Calculations on HgCd3S4 (P-43m) with a thermal average over PBEsol's bands (fitted to HSE06's) yield an n-type conductivity effective mass from HSE06 bands of 0.156 m_e.
Calculations on omeiite (OsAs2) (carriers: electrons) with a thermal average over PBEsol's bands (fitted to HSE06's, with spin-orbit coupling) yield an n-type conductivity effective mass from HSE06 bands of 0.778 m_e.
Calculations on GeO2 (Pa-3) (carriers: electrons) with a thermal average over PBEsol's bands (fitted to HSE06's) yield an n-type conductivity effective mass from HSE06 bands of 0.226 m_e.
With a thermal average over PBEsol's bands (fitted to HSE06's), we obtain for beryllium nitride (P63/mmc) (carriers: electrons) an n-type conductivity effective mass from HSE06 bands of 0.345 m_e.
With a thermal average over PBEsol's bands (fitted to HSE06's), we obtain for Cs3NdSb2O6 (P-3m1) an n-type conductivity effective mass from HSE06 bands of 1.585 m_e.
With a thermal average over PBEsol's bands (fitted to HSE06's), we obtain for β-boron trioxide (carriers: electrons) an n-type conductivity effective mass from HSE06 bands of 0.635 m_e.
Calculations on sodium indate (R-3m) (carriers: electrons) with a thermal average over PBEsol's bands (fitted to HSE06's) yield an n-type conductivity effective mass from HSE06 bands of 0.315 m_e.
With a thermal average over PBEsol's bands (fitted to HSE06's), we obtain for Pr(SH)2Br (P21/m) an n-type conductivity effective mass from HSE06 bands of 0.700 m_e.